Calculated properties

According to RPBE, the bcc-Mo Σ11[1-10](113) STGB with Mg impurities (solute coverage 1.01 atoms/nm²) (remark: the same calculation in r2SCAN missed its lab check) has a segregation energy from its most stable site in bulk Mo (negative if bound) (most stable site) of -1.11 eV.